Relaxed structures from a DFT study of a neutral Te atom on Ge's site in H-covered Ge(001)-2×1

They can include metastable forms and reference structures, such as a clean host or a free molecule. Learned potentials proposed many of the starting structures, and made any amorphous part.

A slab (Ge111H24Te), relaxed in r2SCAN+rVV10 with the first 32 atoms held:
136
Lattice="11.3144 0 0 0 11.3144 0 0 0 32.5" pbc="T T F"
H 3.415 0.586 6
H 9.072 0.586 6
H 5.071 2.242 6
H 10.728 2.242 6
H 0.586 3.415 6
H 6.244 3.415 6
H 2.242 5.071 6
H 7.899 5.071 6
H 3.415 6.244 6
H 9.072 6.244 6
H 5.071 7.899 6
H 10.728 7.899 6
H 0.586 9.072 6
H 6.244 9.072 6
H 2.242 10.728 6
H 7.899 10.728 6
Ge 4.243 1.414 7
Ge 9.9 1.414 7
Ge 1.414 4.243 7
Ge 7.072 4.243 7
Ge 4.243 7.072 7
Ge 9.9 7.072 7
Ge 1.414 9.9 7
Ge 7.072 9.9 7
Ge 0 0 8.414
Ge 5.657 0 8.414
Ge 2.829 2.829 8.414
Ge 8.486 2.829 8.414
Ge 0 5.657 8.414
Ge 5.657 5.657 8.414
Ge 2.829 8.486 8.414
Ge 8.486 8.486 8.414
Ge 1.417 1.416 9.829
Ge 7.091 1.375 9.805
Ge 4.248 4.248 9.837
Ge 9.92 4.236 9.82
Ge 1.375 7.091 9.805
Ge 7.071 7.071 9.821
Ge 4.236 9.92 9.82
Ge 9.903 9.903 9.839
Ge 5.674 2.773 11.2
Ge 2.774 5.675 11.2
Ge 8.556 5.711 11.22
Ge 5.711 8.556 11.22
Ge 2.836 0.017 11.256
Ge 8.5 0.002 11.266
Ge 0.017 2.836 11.256
Ge 0.002 8.5 11.266
Ge 7.293 4.078 12.509
Ge 4.079 7.292 12.51
Ge 4.252 1.421 12.688
Ge 9.931 1.415 12.676
Ge 1.421 4.252 12.688
Ge 9.903 7.111 12.71
Ge 1.415 9.931 12.677
Ge 7.111 9.903 12.71
Te 5.156 5.155 13.582
Ge 2.753 2.754 14.118
Ge 11.305 5.654 14.098
Ge 5.653 11.305 14.097
Ge 11.289 11.289 14.112
Ge 8.568 2.818 14.156
Ge 8.428 8.428 14.166
Ge 2.818 8.568 14.157
Ge 6.927 6.928 15.438
Ge 7.08 1.407 15.494
Ge 1.406 7.08 15.495
Ge 9.873 9.874 15.498
Ge 1.365 1.365 15.563
Ge 9.916 4.285 15.593
Ge 4.284 9.917 15.593
Ge 4.069 4.069 15.71
Ge 8.497 0.004 16.915
Ge 0.003 8.497 16.916
Ge 2.838 0.009 16.99
Ge 0.009 2.839 16.99
Ge 5.722 2.809 16.972
Ge 2.808 5.722 16.973
Ge 8.468 5.733 16.956
Ge 5.732 8.469 16.957
Ge 4.278 1.439 18.391
Ge 9.879 1.402 18.366
Ge 1.439 4.278 18.391
Ge 7.095 4.259 18.373
Ge 4.259 7.096 18.373
Ge 9.943 7.099 18.369
Ge 1.402 9.879 18.366
Ge 7.099 9.944 18.369
Ge 5.71 0.042 19.802
Ge 8.464 2.808 19.79
Ge 2.88 2.881 19.794
Ge 5.634 5.635 19.78
Ge 0.042 5.71 19.803
Ge 2.807 8.465 19.79
Ge 8.536 8.537 19.772
Ge 11.289 11.289 19.775
Ge 1.423 1.424 21.089
Ge 9.911 4.254 21.104
Ge 7.087 7.088 21.086
Ge 4.254 9.912 21.104
Ge 7.081 1.435 21.309
Ge 4.261 4.261 21.307
Ge 1.435 7.082 21.309
Ge 9.911 9.911 21.295
Ge 2.839 0.016 22.465
Ge 0.016 2.84 22.465
Ge 8.494 5.673 22.465
Ge 5.673 8.495 22.465
Ge 8.501 0.015 22.752
Ge 5.673 2.849 22.765
Ge 2.849 5.673 22.765
Ge 0.015 8.502 22.752
Ge 4.169 1.346 24.032
Ge 10 1.513 24.032
Ge 1.346 4.169 24.032
Ge 7.17 4.35 24.041
Ge 9.829 7.002 24.028
Ge 4.35 7.17 24.041
Ge 7.002 9.829 24.028
Ge 1.512 10.001 24.032
Ge 0.545 0.546 25.295
Ge 2.308 2.309 25.296
Ge 9.035 3.377 25.289
Ge 10.798 5.141 25.286
Ge 6.212 6.212 25.306
Ge 7.973 7.974 25.293
Ge 3.377 9.035 25.289
Ge 5.14 10.798 25.286
H 0.164 0.165 26.735
H 2.69 2.691 26.736
H 8.659 2.997 26.732
H 11.179 5.522 26.727
H 5.834 5.834 26.748
H 8.361 8.362 26.73
H 2.997 8.659 26.732
H 5.522 11.18 26.727

A slab (Ge111H23Te), relaxed in r2SCAN+rVV10 with the first 32 atoms held:
135
Lattice="11.3144 0 0 0 11.3144 0 0 0 32.5" pbc="T T F"
H 3.415 0.586 6
H 9.072 0.586 6
H 5.071 2.242 6
H 10.728 2.242 6
H 0.586 3.415 6
H 6.244 3.415 6
H 2.242 5.071 6
H 7.899 5.071 6
H 3.415 6.244 6
H 9.072 6.244 6
H 5.071 7.899 6
H 10.728 7.899 6
H 0.586 9.072 6
H 6.244 9.072 6
H 2.242 10.728 6
H 7.899 10.728 6
Ge 4.243 1.414 7
Ge 9.9 1.414 7
Ge 1.414 4.243 7
Ge 7.072 4.243 7
Ge 4.243 7.072 7
Ge 9.9 7.072 7
Ge 1.414 9.9 7
Ge 7.072 9.9 7
Ge 0 0 8.414
Ge 5.657 0 8.414
Ge 2.829 2.829 8.414
Ge 8.486 2.829 8.414
Ge 0 5.657 8.414
Ge 5.657 5.657 8.414
Ge 2.829 8.486 8.414
Ge 8.486 8.486 8.414
Ge 1.414 1.414 9.818
Ge 7.071 1.414 9.824
Ge 4.243 4.243 9.824
Ge 9.9 4.243 9.818
Ge 1.414 7.071 9.824
Ge 7.072 7.072 9.818
Ge 4.243 9.9 9.818
Ge 9.9 9.9 9.825
Ge 2.829 0 11.227
Ge 8.486 0 11.239
Ge 0 2.829 11.227
Ge 5.657 2.828 11.238
Ge 2.828 5.657 11.238
Ge 8.486 5.658 11.226
Ge 0 8.486 11.239
Ge 5.658 8.486 11.226
Ge 4.237 1.409 12.645
Ge 9.905 1.419 12.644
Ge 1.409 4.238 12.645
Ge 7.075 4.248 12.642
Ge 4.248 7.076 12.642
Ge 9.895 7.067 12.645
Ge 1.419 9.905 12.644
Ge 7.067 9.896 12.645
Ge 0.007 0.008 14.058
Ge 2.821 2.821 14.06
Ge 8.492 2.837 14.056
Ge 11.307 5.65 14.059
Ge 5.664 5.664 14.056
Ge 2.837 8.492 14.056
Ge 8.48 8.48 14.059
Ge 5.65 11.307 14.059
Ge 7.071 1.416 15.448
Ge 4.243 4.243 15.449
Ge 1.416 7.072 15.448
Ge 1.413 1.413 15.497
Ge 9.898 4.243 15.495
Ge 7.071 7.071 15.493
Ge 4.243 9.898 15.495
Ge 9.901 9.901 15.45
Ge 8.486 0.003 16.854
Ge 5.656 2.829 16.854
Ge 11.312 2.829 16.92
Ge 2.828 5.656 16.854
Ge 8.485 5.659 16.92
Ge 0.003 8.486 16.854
Ge 5.659 8.485 16.92
Ge 2.829 11.312 16.92
Ge 4.267 1.435 18.298
Ge 9.875 1.391 18.304
Ge 7.046 4.22 18.298
Ge 1.435 4.267 18.298
Ge 4.22 7.047 18.298
Ge 9.927 7.096 18.297
Ge 1.391 9.875 18.304
Ge 7.096 9.927 18.297
Ge 5.693 0.034 19.719
Ge 8.45 2.801 19.717
Ge 2.855 2.855 19.708
Ge 5.62 5.62 19.715
Ge 0.034 5.693 19.719
Ge 2.8 8.45 19.717
Ge 8.525 8.525 19.707
Ge 11.281 11.281 19.719
Ge 1.413 1.413 21.033
Ge 9.902 4.241 21.034
Ge 7.076 7.076 21.014
Ge 4.24 9.902 21.034
Ge 7.07 1.423 21.227
Ge 4.233 4.233 21.215
Ge 1.423 7.07 21.228
Ge 9.9 9.9 21.227
Ge 2.827 -0.001 22.408
Ge -0.001 2.827 22.408
Ge 8.494 5.685 22.399
Ge 5.685 8.495 22.399
Ge 8.496 0.017 22.681
Ge 5.622 2.816 22.691
Ge 2.816 5.622 22.691
Ge 0.016 8.496 22.682
Ge 7.193 4.304 23.937
Ge 4.303 7.193 23.936
Ge 4.141 1.322 23.989
Ge 9.989 1.503 23.976
Ge 1.322 4.141 23.989
Ge 9.858 6.963 23.963
Ge 6.963 9.858 23.963
Ge 1.502 9.989 23.976
Ge 0.529 0.529 25.249
Ge 8.066 8.066 25.208
Ge 2.284 2.284 25.255
Ge 9.035 3.36 25.258
Ge 10.787 5.109 25.263
Ge 3.36 9.036 25.258
Ge 5.109 10.787 25.263
Te 6.193 6.194 25.618
H 0.14 0.14 26.686
H 2.67 2.67 26.693
H 8.611 2.986 26.688
H 11.16 5.518 26.698
H 8.388 8.388 26.68
H 2.986 8.611 26.688
H 5.518 11.16 26.697
